Calculated properties

With r²SCAN+rVV10, we obtain for triclinic C₇H₁₁NO₄S in No. 2 an electron m* at 14° relative to [11̄0] of 3.5 m_e and an electron m* at 7° relative to [110] of 9.8 m_e.
Calculations on Ag2MnPuO6 in R-3 with r2SCAN yield an electron effective mass in the ab plane of 2.3 m_e and an electron effective mass m_e* along the c direction of 2.0 m_e.
Calculations on AcAlMoO6 in P312 with r2SCAN yield an electron effective mass in the ab plane of 1.3 m_e and an electron effective mass m_e* along the c direction of 1.9 m_e.
With r2SCAN, we obtain for monoclinic Ca₃Sn₂Si₄O₁₄ in No. 15 an effective electron mass at 14° to the a direction of 1.4 m_e, a m_e*[010] of 1.4 m_e and an effective mass of electrons at an angle of 14° to the normal of the ab plane of 2.9 m_e.
With r2SCAN, we obtain for tetragonal rubidium copper mercury fluoride Rb₂CuHgF₆ in No. 139 an electron effective mass in the ab plane of 1.8 m_e and an electron effective mass m_e* along the c direction of 1.5 m_e.
Calculations on trigonal cesium manganese tin bromide CsMn₂SnBr₈ in No. 147 with r²SCAN+U+rVV10 yield an electron effective mass in the ab plane of 0.51 m_e and an electron effective mass m_e* along the c direction of 0.26 m_e.
Calculations on triclinic calcium silver chloride CaAg₃Cl₆ in No. 2 with r²SCAN+rVV10 yield an electron m* at 14° relative to [101̄] of 6.6 m_e and an electron m* at 11° relative to [111] of 7.2 m_e.
With r²SCAN+rVV10, we obtain for LaPdBr in P-3m1 an electron effective mass in the ab plane of 4.5 m_e and an electron effective mass m_e* along the c direction of 17 m_e.
Calculations on C10H18CuN6S2 in P-1 with r²SCAN+rVV10 yield a conduction-band effective mass at 9° to the b direction of 11 m_e.
With r²SCAN+U, we obtain for orthorhombic MgMn₂O(PO₄)₂ in No. 62 a m_e*[010] of 0.56 m_e and an electron effective mass m_e* along the c direction of 2.6 m_e.
With r2SCAN, we obtain for MgCO3 in Pnma an electron effective mass m_e* along the a direction of 1.5 m_e, an electron effective mass m_e* along the c direction of 1.7 m_e and a m_e*[010] of 4.6 m_e.
With r2SCAN, we obtain for triclinic PrB₂O₄Cl in No. 2 a m_n* at 8° to the bc-plane normal of 0.97 m_e, an electron m* at 4° relative to [011] of 3.5 m_e and an electron m* at 17° relative to [011̄] of 14 m_e.
Calculations on RbCuAsCl6 in C2 with r²SCAN+rVV10 yield an electron m* at 23° relative to [101] of 5.9 m_e, an electron m* at 19° relative to [101̄] of 11 m_e and a m_e*[010] of 27 m_e.
With r²SCAN+rVV10, we obtain for C26H10F2N4S2 in P-1 a m_n* at 6° to the bc-plane normal of 0.80 m_e, an electron m* at 6° relative to [011̄] of 2.3 m_e and an electron m* at 7° relative to [011] of 27 m_e.
With r²SCAN+rVV10, we obtain for monoclinic francium potassium selenide FrKSe₅ in No. 8 a m_n* at 17° to the bc-plane normal of 0.19 m_e, an effective mass of electrons at an angle of 17° to the crystallographic c axis of 2.1 m_e and a m_e*[010] of 2.1 m_e.
Calculations on monoclinic SrSF in No. 12 with r2SCAN yield an electron m* at 7° relative to [101] of 2.2 m_e, a m_e*[010] of 4.9 m_e and an electron m* at 6° relative to [101̄] of 6.1 m_e.
Calculations on rhombohedral LaCuPCl in No. 166 with r²SCAN+rVV10 yield an electron effective mass in the ab plane of 0.78 m_e and an electron effective mass m_e* along the c direction of 0.85 m_e.
Calculations on La2TmInO6 in P21/c with r2SCAN yield a m_e*[010] of 0.58 m_e, a m_n* at 9° to the bc-plane normal of 0.61 m_e and an effective mass of electrons at an angle of 9° to the crystallographic c axis of 0.63 m_e.
Calculations on monoclinic lanthanum chromium fluoride LaCrF₇ in No. 14 with r²SCAN+U yield an electron effective mass m_e* along the a direction of 12 m_e and a m_e*[010] of 27 m_e.
With r²SCAN+U, we obtain for orthorhombic MnSbO₄ in No. 60 an electron effective mass m_e* along the a direction of 1.6 m_e, an electron effective mass m_e* along the c direction of 1.6 m_e and a m_e*[010] of 3.0 m_e.
With r2SCAN, we obtain for monoclinic BaBeSiO₄ in No. 8 an effective mass of electrons at an angle of 11° to the crystallographic c axis of 0.46 m_e and an electron mass transverse to that direction of 0.56 m_e.
With r²SCAN+U, we obtain for monoclinic sodium hafnium vanadium fluoride NaHf₂VF₁₁ in No. 12 an electron effective mass m_e* along the c direction of 2.2 m_e.
Calculations on rhombohedral CdClF in No. 166 with r²SCAN+rVV10 yield an electron effective mass in the ab plane of 0.41 m_e and an electron effective mass m_e* along the c direction of 0.43 m_e.
With r²SCAN+rVV10, we obtain for monoclinic In₂(C₂O₄)₃·6H₂O in No. 14 a m_e*[010] of 3.9 m_e, an electron m* at 21° relative to [101̄] of 9.4 m_e and an electron m* at 17° relative to [101] of 17 m_e.